Simulation summary

According to HSE, silver lanthanum molybdate in No. 82 has a formation energy of -2.23 eV atom⁻¹.
At the LDA level, PdCoTi$_{2}$(110) surface in No. 123 (film thickness 9.9 Å) shows a density of states within about 0.2 eV of the Fermi energy of 1.457 states/eV per atom and a highest spin moment of any atom of 0.012 Bohr magnetons.
At the GAM level, K2PbMo2O8 in R-3m shows a calculated band-gap energy of 3.40 eV.
According to PET-OMAD-S (machine-learned potential), Sn$_{4}$SbP$_{2}$ in No. 166 has a formation energy of -0.04 eV atom⁻¹.